Within r²SCAN ΔSCF on r²SCAN+rVV10 geometries, a C atom (bonded to 3 H and O) of intact adsorbed MeOH on bare (-111) surface of monoclinic ZrO<sub>2</sub> (adsorbed at an areal density of 0.75/nm²) (remark: its lab check passed, but had no case like this) is found to have a C 1s BE (vs. E<sub>vac</sub> of the adsorbate-free surface, one-point calibration to experiment) of 291.71 eV.
Within PBE0-D3(BJ)//ωB97X-D3(BJ), the gas-phase ion-pair formation e⁻ + Ir(C5Me5)(C2H4)2 → Ir(C5Me5)(C2H4)⁻ + C2H4⁺ + e⁻ (remark: not checked against measurements) is found to have a thermochemical onset at 0 K of 11.77 eV.
Within r²SCAN, an In atom (bonded to 6 O; 3.45 Å from the defect) at interstitial H (charge -1; as H on metal; nearest metals Ga at 1.5 Å, Ga at 2.8 Å, Ga at 3.1 Å, Ga at 3.3 Å and In at 3.4 Å) in amorphous In-Ga-O with In:Ga = 1:5 (remark: not checked against measurements; a learned potential made the glass; usually not the lowest form at this charge; without the cell's charged background, about 0.2 eV higher per unit of positive charge; with the core hole its sign may differ) is found to have an initial-state In 1s core-level binding energy shift relative to the In average in the defect-free film of -0.15 eV and a defect-induced initial-state shift in the In 1s binding energy of the same atom of -0.15 eV.
Within ωB97M-V//r²SCAN+rVV10, the etch step (*O)2Si(OH)2 + H2O(g) + H2O(g) → (*O)Si(OH)3 + *OH + H2O(g) (H2O breaking the Si-O back bond, with a second H2O as the proton's relay) on a-SiO<sub>2</sub>, surface OH number density = 4.1 per nm² (initial Si site coordination: 4 O at 1.60/1.63/1.64/1.64 Å, A<sub>cell</sub> = 1.45 nm²) (remark: not checked against measurements; one patch of a glass that a learned potential made; one site of one small amorphous model; the surface is metastable, as it has a lower form) is found to have a coadsorption energy of the two molecules before reaction (negative = bound) of -1.24 eV.
polar orthorhombic (Pca21) ZrO2 with Y on 6.25% of the cation sites, Ce on 3.12% of the cation sites and compensating vacancies on 1.56% of the O sites (stress-free, one quasi-random Zr29Y2CeO63 cell, single domain, axis 1 the long one and 3 along the polarization as counted from fluorite) was studied in r²SCAN (remark: not checked against measurements), where its e<sub>33</sub> equals -1.28 C/m2, its e<sub>31</sub> equals -1.43 C/m2, its e<sub>32</sub> equals -1.74 C/m2, its e<sub>15</sub> equals -0.18 C/m2 and its e<sub>24</sub> equals 0.72 C/m2.
the gas-phase dissociative electron attachment e⁻ + CF3OCF=CF2 → CF3O⁻ + C2F3 (parent molecule: perfluoro(methyl vinyl ether)) was studied in B2GP-PLYP-D3(BJ)//ωB97X-D3(BJ) (remark: not checked against measurements), where its thermochemical onset at 0 K equals 0.25 eV.
Within r²SCAN+rVV10, Ge-doped antipolar orthorhombic Pbca ZrO<sub>2</sub> with 6.25% of the cation sites occupied by Ge (epitaxial constraint: polar phase (111), biaxial strain +1%, orientation of lowest energy for this phase, 1 SQS, Zr<sub>30</sub>Ge<sub>2</sub>O<sub>64</sub>) (remark: not checked against measurements) is found to have a shortest cell edge in the pseudocubic setting of 5.054 angstrom, an intermediate pseudocubic lattice constant of 5.103 angstrom and a largest pseudocubic lattice parameter of 5.266 angstrom.
Within r²SCAN+rVV10, an isolated slab with 6 metal-atom layers built from bulk P21/c Hf<sub>0.5</sub>Zr<sub>0.5</sub>O<sub>2</sub> in the (110) orientation (alternating Hf and Zr planes, bare surfaces) (remark: not checked against measurements) is found to have a ⟨d<sub>bond</sub>⟩ in cation layer 1 from the surface (both faces averaged) of 2.071 angstrom, a ⟨d<sub>bond</sub>⟩ in cation layer 2 from the surface (both faces averaged) of 2.128 angstrom and a ⟨d<sub>bond</sub>⟩ in cation layer 3 from the surface (both faces averaged) of 2.124 angstrom.
TS1 for Si–O bond cleavage in Si(OH)<sub>2</sub>F-OSiH<sub>3</sub> (SiO<sub>2</sub> cluster model) by aqueous NH<sub>2</sub>O⁻ (3 further explicit waters, etchant at 1 mol/L, associative path; at this point: Si-O forms) was studied in B3LYP-D4/C-PCM, where its silicon–oxygen separation along the bond to the leaving group equals 1.643 angstrom, its imaginary frequency magnitude equals 168 1/cm, its d(Si–O) of the forming bond equals 2.334 angstrom and its forming bond–leaving group bond angle equals 83 deg.
Within HISS, an interstitial H2 molecule in amorphous InGaZnO4 (mean over sites beside voids, Fermi level at the conduction band minimum, against H2 gas) (remark: a learned potential made the glass; not checked against measurements) is found to have a defect formation energy ΔE<sub>f</sub> (charge state 0, H<sub>2</sub> not dissociated) of 0.14 eV.
Within ωB97M-V//r²SCAN+rVV10, Mo(CO)6 adsorbed on a full inhibitor layer of (dimethylamino)dimethyl(octyl)silane (bound by SiMe2(nOct)(NMe2) + H* → SiC10H23* + C2H7N; 2.7 per nm²), less one molecule per cell, on amorphous Al2O3 with 7.2 OH per nm² (1.11 nm² cell) (remark: not checked against measurements; one patch of a glass that a learned potential made; the slab has a lower form) is found to have an E<sub>ads</sub> of the molecule (negative = bound) of -0.61 eV.
*MoO(OH) → *MoO + *OH on the Si-terminated (112) facet of tetragonal-phase MoSi<sub>2</sub> was studied in rev-vdW-DF2 (remark: this method puts whole depositions too far uphill), where its Δ<sub>r</sub>E for separately adsorbed species equals -0.29 eV.